First-principles data

Compound & System & Theory & Remark & ε(-1/-3) − E$_{VBM}$, InP [eV] \\
\hline
In vacancy close to the interface between Al$_{2}$O$_{3}$ and the In-terminated InP(001) surface & 1.2 Å into the InP from interface 1, the upper cation-terminated (001) face of InP against Al2O3, at a site bonded to 2 O + 2 P & TASK & one site in one model; the same calculation in HSE06 missed its lab check & 1.53 \\